DFT results

[HSE06 on r2SCAN+rVV10 geometries] (Li, Ti) co-doped layered hexagonal AlN with 4.17% Li and 8.33% Ti on the cation sites, layers held flat, zero stress, one Al₄₂Ti₄Li₂N₄₈ special quasirandom structure (SQS) (remark: not checked against measurements): highest filled level relative to the wurtzite phase's (aligned at the anions) = 0.43 eV, lowest empty level relative to the wurtzite phase's (aligned at the anions) = -0.30 eV
[optB88-vdW//rev-vdW-DF2] decomposition of adsorbed CH₃C(CH₂)(CH₃)N to adsorbed CH₃C(CH₃)N and adsorbed CH₂ on the W(110) surface (remark: not checked against measurements): reaction energy (each species adsorbed separately) = -0.34 eV
[harmonic transition-state theory on rev-vdW-DF2] the reaction Ta(CH3)2(NH)Cl2* + H* → Ta(CH3)(NH)Cl2* + CH4* on N-terminated ε-TaN(10-11) (remark: this method missed its lab check on barriers; a lower path, on which other bonds change too, may exist; a reactant or product has no intact minimum): log10 of the backward rate constant in s⁻¹ (300 °C, per site at unit coverages) = -8.7
[r2SCAN+rVV10] Si0.5Ge0.5(100), with OH on each dimer's Si and H on its Ge, on alternate sides of the row, reaction Ge-H* + BuSH → Ge-SBu* + H2 (BuSH = butanethiol), 1.22 nm² supercell (remark: one random arrangement of the alloy): H-H distance at the transition state (a bond that the reaction forms) = 0.81 Å, S-Ge distance at the transition state (a bond that the reaction forms) = 3.31 Å, Ge-H distance at the transition state (a bond that the reaction breaks) = 2.05 Å, S-H distance at the transition state (a bond that the reaction breaks) = 2.14 Å, lower bound on the transition state's imaginary frequency = 721 cm-1
[a collision-limit estimate on ωB97M-V//PBE0-D3(BJ)] gas-phase reaction Si(NMe2)3(acac) → Si(NMe2)3 + acac, acac: acetylacetonato (remark: not checked against measurements): log10 of an upper bound on the high-pressure rate constant in s⁻¹ (200 °C) = -26.6, log10 of an upper bound on the high-pressure rate constant in s⁻¹ (300 °C) = -18.3, log10 of an upper bound on the high-pressure rate constant in s⁻¹ (400 °C) = -12.4
[r2SCAN+rVV10] t-HfO₂ (001) slab in vacuum (P42/nmc, 4 cation layers), indices based on a 3.6 × 3.6 × 5.2 Å unit cell, bare surfaces (remark: not checked against measurements; it may have no barrier to the lower form; only metastable; the k-mesh can miss a band edge): electron affinity (from the bulk band edge, mean of both faces) = 3.01 eV
[HSE06-D3(BJ)//r2SCAN+rVV10] otherwise hydrogen-terminated silicon (001)-(2×1) with one gallium atom just below the adsorption site, reaction Ge2H6(g) → GeH3* + GeH3* (dissociative adsorption) at the two atoms of one dimer (bare Si and bare Si), 2.36 nm² surface cell (remark: not checked against measurements; other bonds change too; the product isn't quite the equation's): reaction energy (from the separated reactants to the product) = -0.90 eV
[r²SCAN] cubic GaAs, beryllium–arsenic defect pair (Be_Ga–As_Ga), charge -1, Cs symmetry, local vibrational mode: the highest of 3: harmonic wavenumber = 475 cm-1, harmonic wavenumber (64-site cell, one k-point) = 462 cm-1
[LAK + Boltzmann transport with a constant mean free path] GaPtLi₂ [F4̄3m, #216], r2SCAN-relaxed structure (remark: the same calculation in r2SCAN missed its lab check; the mean Hall coefficient's sign depends on the scattering that is assumed): ordinary weak-field Hall coefficient at 295 K (negative if electron-like) = -0.272 ×10⁻¹⁰ m³/C
[one-shot HSE06 on r2SCAN+rVV10 orbitals and geometries] a free-standing (110) film of 4 cation layers cut from tetragonal (P42/nmc) ZrO2, indexed on a 3.6 × 3.6 × 5.2 Å cell, with 2 H2O taken up on each face per 26 Å² cell (remark: the same calculation in r2SCAN+rVV10 missed its lab check): surface energy (mean of both faces, relative to the crystal and free H2O at 0 K) = -0.11 J/m²
[RPBE ΔSCF on r2SCAN+rVV10 geometries] pristine Ru(0001), S atom (in C2H5S; bonded to C, and to 3 Ru of the surface) of the adsorbed product of the step EtSH → SEt* + H* (EtSH dissociates at a bond to H), adsorbed at a surface density of 0.99 × 10¹⁴ per cm² (remark: its lab check passed, but had no case like this; the product may have lower forms): core-level S 2p3/2 binding energy (from the Fermi level, calibrated to one measured line) = 162.84 eV
[r2SCAN+rVV10] alpha-cristobalite SiO₂ (101) surface, single silanol coverage 4.9 /nm², reaction O-H* + Mn(EtCp)2 → O-Mn(EtCp)* + EtCpH (first ligand exchange), 1.63 nm² surface cell (remark: not checked against measurements): desorption energy of the gaseous product = 1.12 eV
[ωB97M-V/C-PCM//B3LYP-D4] the aqueous cleavage of the Si-Si bond of Si(SiH3)2(OH)-SiH3 (a cluster model of silicon) by water, 6 further explicit waters, in pure water, an alternative to the lowest path found, associative path (remark: this method missed its lab check): Gibbs energy barrier at 25 °C (largest rise from the reactants or any minimum reached first) = 111.6 kJ/mol
[transition-state theory on r2SCAN+rVV10] amorphous Si3N4 with 4.3 NH2 and 4.3 NH per nm², reaction MeSO3H → O3SMe* + H* (by O-H scission, opening one of the surface's Si-N bonds; MeSO3H = methanesulfonic acid), 1.16 nm² cell, gas at 10 Pa (remark: this method missed its lab check on sticking probabilities; a higher saddle may lie on the way; its edge-sharing tetrahedra may be unusually reactive; one patch of a glass that a learned potential made; the product can fall back, so it assumes a further step that takes 1 s; the slab has a lower form; with estimated vibrations): log10 of the net rate per site in s⁻¹, ignoring competing reactions (150 °C) = 1.3, log10 of the net rate per site in s⁻¹, ignoring competing reactions (250 °C) = -1.5, log10 of the net rate per site in s⁻¹, ignoring competing reactions (350 °C) = -3.4, log10 of the net rate per site in s⁻¹, ignoring competing reactions (450 °C) = -4.8
[B3LYP-D4/C-PCM] the fourth transition state in the aqueous cleavage of the Si-O bond of Si(NH2)2(OH)-OSiH3 (a cluster model of silicon oxynitride) by water (helped by H3PO4), 3 further explicit waters, etchant at 1 mol/L, associative path; at this point: H transfer: Si-O distance (bond to the leaving group) = 1.755 Å, magnitude of the imaginary frequency = 519 cm-1
[PBEsol ΔSCF on r2SCAN geometries] corundum (Al₂O₃), vacancy–silicon defect pair (V_O–Si_Al), charge +1, atom: Al with 5 O at 1.85 to 1.96 Å, 1.9 Å from the defect (remark: such values missed their lab check, which had only other elements): core-level Al 2p binding-energy shift (relative to the perfect crystal) = 0.22 eV
[r²SCAN] low-density amorphous InGaZnO₄ (4.75 g/cm³), In atom (with a share of the trapped electrons; neighbours O at 2.14, 2.16, 2.18, 2.33 and 2.41 Å; nearest metal In at 2.97 Å; 2.78 Å from the defect) at interstitial H (charge -1; as a hydroxyl; nearest metals Zn at 2.5 Å, In at 2.8 Å, Ga at 2.9 Å, In at 2.9 Å and Ga at 3.5 Å) (remark: such values missed their lab check, which had only other elements; a learned potential made the glass; it may ionize in a larger cell; metals trap two of the electrons, and in HSE06 such forms are almost never as stable as charge +1; includes a lasting rearrangement of the glass): quadrupole coupling C_Q of ¹¹⁵In = 216 MHz, field-gradient asymmetry η = 0.32
[optB88-vdW//rev-vdW-DF2] reaction Ni(cyclo[C(CHCH3)CHCHCHCH])* → Ni* + cyclo[C(CHCH3)CHCHCHCH]* on Ni/Si-terminated NiSi(111) (remark: the same calculation in rev-vdW-DF2 missed its lab check; the saddle has no imaginary mode on a rigid slab; the surface itself rearranges; the saddle is mainly another motion than the bond's breaking): activation barrier from the adsorbed reactant = 0.99 eV
[r2SCAN+rVV10//rev-vdW-DF2] SiBr2I adsorbed on Si/Ti-terminated C54-TiSi2(131) (axes a < b < c) (remark: the same calculation in rev-vdW-DF2 missed its lab check; some starts fell apart, so it may be short-lived): formation energy (against HBr(g), SiH4(g), HI(g) and H2(g)) = -4.85 eV
[optB88-vdW//r2SCAN+rVV10] clean TiN(100), bis(tert-butylimido)bis(dimethylamido)molybdenum adsorbed on a full inhibitor layer of ethanol (bound by EtOH → C2H5O* + ½ H2; 6.7 per nm²), 1.78 nm² supercell (remark: not checked against measurements): molecular adsorption energy (negative if bound) = -0.87 eV
[ωB97M-V//ωB97X-D3(BJ)] the gas-phase oxidative addition Ir(EtCp) + H2O → IrH(EtCp)(OH) (remark: this method missed its lab check on activation energies; strong spin-orbit coupling is left out): activation enthalpy at 298 K (from separated reactants, singlet path) = -54.6 kJ/mol
[ωB97M-V/SMD//B3LYP-D4] HF-induced splitting of Ga(OH)F(H₂O)-OGa(OH)₂(H₂O) (Ga₂O₃ model cluster) at its Ga–O bond under aqueous conditions, 3 additional explicit water molecules, 1 M etchant, pathway in which the metal first binds the incoming group (remark: this method missed its lab check; the change with temperature is unreliable; the metal has fewer neighbors than in many solids, so may react far more easily than its film; the metal may hold too few waters; ωB97M-V's barriers on metals are below measured ones; forms with a further bridge, which can be much lower, were left out): Gibbs energy barrier at 80 °C (largest rise from the reactants or any minimum reached first) = 42.2 kJ/mol, log10 of the Eyring rate per bond in s⁻¹ (80 °C, 1 mol/L of etchant) = 6.6
[r2SCAN+rVV10] t-Hf₀.₅Zr₀.₅O₂ (100) slab in vacuum (P42/nmc, 8 cation layers), 3.6 x 3.6 x 5.2 Å reference cell for hkl, interleaved Hf and Zr planes, top and bottom surfaces each with 4 H₂O adsorbed per 37 Å² cell (remark: this method missed its lab check; rough, as the bare film leaves this phase): energy change from the bare film (per H2O taken up, negative if favorable) = -1.222 eV
[r²SCAN] amorphous InZnO_x (In/Zn = 1/1), In atom (neighbours O at 2.09, 2.15, 2.20, 2.28 and 2.35 Å; H at 1.97 Å; nearest metal In at 3.36 Å; 1.97 Å from the defect) at an O vacancy holding one H (charge +1; as H on metal; the missing O was bonded to 4 In; nearest metals In at 2.1 Å, In at 2.1 Å, In at 2.4 Å, In at 2.5 Å and In at 3.6 Å) (remark: such values missed their lab check, which had only other elements; a learned potential made the glass): quadrupole coupling C_Q of ¹¹⁵In = 199 MHz, field-gradient asymmetry η = 0.71